Ru2SrBaO6 (Imm2, orthorhombic) | optB88-vdW (remark: doubtful: it includes the strain energy of another functional's geometry) | mixing energy relative to SrRuO3 and BaRuO3 in the Imma structure: 11.85 meV/atom